With r2SCAN, we obtain for Ti4CrN5 (R-3m) (keeping the Hf4CrN5 lattice) a calculated band gap of 0.00 eV.
With HSEsol, we obtain for CuAlSiO4 (I-4) a calculated band gap of 2.90 eV.